IrCu (#123) by PBE → lowest Γ-point phonon frequency excluding acoustic modes (imaginary reported as negative) 155.3 cm⁻¹
KNO3-III, external pressure of 8 GPa by PBEsol → lowest Γ-point phonon frequency excluding acoustic modes (imaginary reported as negative) 173.3 cm⁻¹, average κL at 300 K 2.388 W m⁻¹ K⁻¹, basal-plane (⊥ c) lattice thermal conductivity at T = 300 K 2.734 W m⁻¹ K⁻¹, average lattice thermal conductivity of the isotopically pure crystal at 300 K 2.389 W m⁻¹ K⁻¹; vs experiment: KNO3 (Pnma) at ambient pressure: thermal conductivity = 2.1 W/(m K) (273 K, sample pressed at 8000 atm); KNO3 (orthorhombic, Pnma) at ambient pressure: thermal conductivity = 2.1 W/(m K) (polycrystal, 298 K)